Simulation summary

Crystal & Symmetry & System & Method & Remark & Result \\
\hline
Al4GaAs5 & No. 82 & - & LAK & doubtful: it includes the strain energy of another functional's geometry & energy of formation -0.6 eV/atom \\
TaSiGe & No. 151 & uniaxial [0001] strain of -0.8% & r²SCAN & - & lattice constant a 4.882 Å; lattice constant c 6.596 Å; density 10.31 g/cm³; mean distance to the nearest neighbour 2.597 Å; shortest distance from Ge to its first shell of neighbours 2.585 Å; longest distance from Ge to its first shell of neighbours 2.885 Å \\